Sr2LaNbO6 in I4/m / r2SCAN / ΔE relative to R-3: 26.56 meV/atom
KTaF6 in Fm-3m / PET-MAD-S 1.6+D3(BJ) (machine-learned potential) / ΔE relative to R-3: 0.37 meV/atom